Task: estimate the PBE result for Sr$_4$ZrSn$_3$O$_{12}$ (P4/m, #83) (remark: doubtful: the cell and its end members may not have kept one structure).
Answer: ΔH$_{mix}$ relative to SrSnO$_3$ (I4/mcm) and SrZrO$_3$ (I4/mcm) -10.47 meV/atom

Q: What does LDA give for Sr$_4$Zr$_3$SnO$_{12}$ (P4/m, #83) (remark: doubtful: it includes the strain energy of another functional's geometry)?
A: The ΔH$_{mix}$ relative to SrSnO$_3$ (I4/mcm) and SrZrO$_3$ (I4/mcm) is -10.04 meV/atom.

Task: estimate the rigid-ion Morse (force field) result for Sr$_2$ZrSnO$_6$ (I4/m, #87).
Answer: ΔH$_{mix}$ relative to SrSnO$_3$ (I4/mcm) and SrZrO$_3$ (I4/mcm) 0.601 meV/atom